H2O adsorbed on Ir(111) with a precoverage of 2.9 CH2CHCH2 nm⁻², in-plane cell area 1.03 nm²; optB88-vdW//rev-vdW-DF2 (remark: the same calculation in rev-vdW-DF2 missed its lab check on clean surfaces; it binds differently on the clean surface); ΔE_ads relative to the clean surface (positive = weaker adsorption): 0.14 eV
monoclinic HfO2(-111) ALD starting surface with 2.3 terminal hydroxyls and 2.3 bridging hydroxyls (OH) per nm², reaction O-H* + Sb(OEt)3 → O-Sb(OEt)2* + EtOH (first ligand exchange), A = 1.31 nm² per surface cell; transition-state theory on rev-vdW-DF2//r²SCAN+rVV10 (remark: r2SCAN+rVV10 missed its lab check on barriers; crowded by its periodic images; other bonds change too; the products lie above the transition state; the saddle may be that of another motion); base-10 logarithm of the rate constant (s⁻¹) at 100 °C, with the adsorbed state as the initial state: 6.2; base-10 logarithm of the rate constant (s⁻¹) at 200 °C, with the adsorbed state as the initial state: 7.8; base-10 logarithm of the rate constant (s⁻¹) at 300 °C, with the adsorbed state as the initial state: 8.8; base-10 logarithm of the rate constant (s⁻¹) at 400 °C, with the adsorbed state as the initial state: 9.6